crystal & symmetry & theory & result \\
\hline
La$_6$Ni$_3$Cu & P2$_1$/m & r2SCAN & nearest-neighbour spacing d(Ni–Ni) 2.46 Å; minimum lanthanum–nickel bond distance d$_{min}$ 2.72 Å; minimum nickel–copper bond distance d$_{min}$ 2.89 Å \\
Tl$_3$Sc$_2$PaTe$_6$ & C2/m & r2SCAN+rVV10 & minimum scandium–tellurium bond distance d$_{min}$ 2.96 Å; minimum protactinium–tellurium bond distance d$_{min}$ 3.09 Å; minimum thallium–tellurium bond distance d$_{min}$ 3.36 Å \\